First-principles data

crystal	symmetry	theory	enthalpy of formation [eV/atom]
ordered MgS0.25Se0.75	R3m, no. 160	MACE-MPA-0 (machine-learned potential)	-1.29